First-principles data

* a single W adatom on Hf(0001): DFT-PBEsol (remark: the same calculation in r2SCAN+rVV10 missed its lab check on metal adatoms; functionals disagree on its spin) adsorption energy from the free atom (negative if bound) -6.162 eV
* Ge adatom on Cu(110): r2SCAN+rVV10 (remark: not checked against measurements) adsorption energy from the free atom (negative if bound) -4.783 eV
* single Ge adatom on Si(100)-(2×1):Cl (1 Cl per Si dimer atom): DFT-PBEsol (remark: not checked against measurements; the adatom is metastable, as it's lower once it enters or rearranges the surface) adsorption energy from the free atom (negative if bound) -2.309 eV
* single cobalt adatom on Ta(110) whose surface layer is a quarter Ir: DFT-PBEsol (remark: the same calculation in r2SCAN+rVV10 missed its lab check on metal adatoms; the added element's arrangement is assumed) adsorption energy from the free atom (negative if bound) -5.218 eV
* Co monomer on a monolayer of Pt strained pseudomorphically to Ir(111): RPBE (remark: the same calculation in r2SCAN+rVV10 missed its lab check on metal adatoms; the added element's arrangement is assumed) adsorption energy from the free atom (negative if bound) -2.896 eV
* P adatom on Rh(100): DFT-PBEsol (remark: not checked against measurements) adsorption energy from the free atom (negative if bound) -6.913 eV